First-principles data

Sr₂WO₅ [Pna2₁] by r²SCAN → electronic contribution to the dielectric constant from r2SCAN 4.05
scheelite-type LiScF₄ by r²SCAN → electronic contribution to the dielectric constant from r2SCAN 2.44
HgAl₂Te₄ [P-42m] by r²SCAN → electronic contribution to the dielectric constant from r2SCAN 8.44
Bi₂O₃ [P-3m1] by r²SCAN → electronic contribution to the dielectric constant from r2SCAN 7.67